With r²SCAN+SOC, we obtain for Sc2Ir3Zn [P-3m1, no. 164] a mean atomic volume of 15.5 Å3/atom.

With HSE06, we obtain for the Sc5SiS4 (110) surface [I4/m, no. 87] (17.5 Å film) a calculated energy band gap of 0.00 eV.

Calculations on substitutional carbon on the oxygen site (C(O)) (2-fold site) in CuSiO3 [Pmma, no. 51] (1 in 24) with PBEsol+DMFT (remark: not the ground state) yield a highest long-lived on-site d-electron moment in the paramagnetic (PM) phase of 0.861 Bohr magnetons and an instantaneous d-shell moment (maximum over sites) of 0.991 Bohr magnetons.

With HSE06, we obtain for La2Pd3AlSi4 [P-4m2, no. 115] a mean density of states in a window of roughly ±0.4 eV centred on E_F of 0.265 states/eV per atom.

Calculations on the GdPt2In (10-10) surface [P63/mmc, no. 194] (7.9 Å film) with PBEsol+SOC yield a mean density of states in a window of roughly ±0.2 eV centred on E_F of 0.774 states/eV per atom, a highest spin moment of any atom of 6.760 Bohr magnetons and a maximum absolute local orbital moment of 0.156 Bohr magnetons.

With r²SCAN+D3(BJ), we obtain for the Nb2Cu3Al (10-10) surface [P63/mmc, no. 194] (4.3 Å film) a total magnetic moment per atom of 0.00 μ_B/atom.

With HSE06, we obtain for the Ta2NbW3 (010) surface [Cmmm, no. 65] (6.8 Å film) a mean density of states in a window of roughly ±0.2 eV centred on E_F of 0.770 states/eV per atom.

With HISS, we obtain for WMoSSe3 [P21/m, no. 11] a calculated direct gap E_g,dir of 1.901 eV and a hole conductivity effective mass (directional harmonic mean) of 0.778 m₀.

With MACE-MPA-0 (machine-learned potential), we obtain for Mg3SSe2 [Cc, no. 9] (remark: without LO-TO splitting) a highest phonon wavenumber at q = 0 (without LO–TO splitting) of 309 cm⁻¹.

With r²SCAN+SOC, we obtain for substitutional scandium on the hafnium site (Sc(Hf)) in Hf2Ti3Si4 [P21/c, no. 14] (1 in 8) a mean density of states in a window of roughly ±0.4 eV centred on E_F of 0.586 states/eV per atom.

With HSE06, we obtain for substitutional cobalt on the platinum site (Co(Pt)) (next to 3 Hf, 1 In and 8 Pt) in HfPt4In [P21/m, no. 11] (1 in 16) a mean density of states in a window of roughly ±0.4 eV centred on E_F of 0.261 states/eV per atom, a spin polarization near E_F of -18.57 %, a M_tot per cell of 2.521 Bohr magnetons and a highest spin moment of any atom of 2.440 Bohr magnetons.

Calculations on Sr3SeTeS [C2/m, no. 12] with PBEsol (remark: doubtful: it relaxed to a cell whose proportions differ from the given one's by over 8%) yield a mean atomic volume of 30.8 Å3/atom.

With PBEsol, we obtain for Ti3Fe2Ru4Si3 [Imm2, no. 44] an enthalpy of formation of -0.85 eV/atom.

Calculations on the (10-10) surface of Y3AgAl3Ge2 [P-62m] (18.1 Å film) with PBEsol yield a calculated energy band gap of 0.00 eV.

With HSE03, we obtain for the (010) surface of Ca2MgO3 [Immm] (11.6 Å film) a calculated direct gap E_g,dir of 3.991 eV.

Calculations on a neutral oxygen vacancy (V(O)) (site 3 of 4) in WTi2IrO8 [Cmm2, no. 35] (24-atom cell) with r2SCAN yield a mean density of states in a window of roughly ±0.4 eV centred on E_F of 0.112 states/eV per atom.

With r²SCAN+rVV10, we obtain for substitutional silver on the magnesium site (Ag(Mg)) in MgBeSn2As4 [I-4, no. 82] (1 in 4) (remark: doubtful: it includes the strain energy of another functional's geometry) an energy of substitution of 2.00 eV.

With r²SCAN+SOC, we obtain for a neutral Ca vacancy in CaLaPt4 [F-43m] (24-atom cell, from the pure elements) a defect formation energy of 1.70 eV.

With PBEsol, we obtain for a neutral tin vacancy (V(Sn)) in Hf2SnSb3 [P-4m2, no. 115] (24-atom cell) a mean density of states in a window of roughly ±0.4 eV centred on E_F of 0.364 states/eV per atom.

With PBEsol, we obtain for FrLiPo [P4/nmm, no. 129] an incompressibility of 15 GPa.

Calculations on In7GaTe2Se6 [P3m1] with DD-RSH-CAM yield a calculated largest gap near E_F of 1.235 eV and a calculated energy separation between the highest filled and lowest empty states of 1.235 eV.

With PBEsol, we obtain for Cd4HgS2Se3 [R3m, no. 160] a G_H of 15.63 GPa, a modulus of elasticity (Hill average) of 42.87 GPa, an elastic constant C11 of 81.32 GPa, an elastic constant C12 of 44.86 GPa, an elastic constant C13 of 39.86 GPa and an elastic constant C33 of 86.91 GPa.

Calculations on a neutral iron vacancy (V(Fe)) in FeAl2 [Fd-3m, no. 227] (24-atom cell, Al-rich) with r2SCAN yield a defect formation energy of -0.32 eV.

With r2SCAN, we obtain for a (111) film of Mg3Ga (about 12 Å thick, with Al for the outermost Ga) (remark: doubtful) a mean density of states in a window of roughly ±0.2 eV centred on E_F of 0.345 states/eV per atom.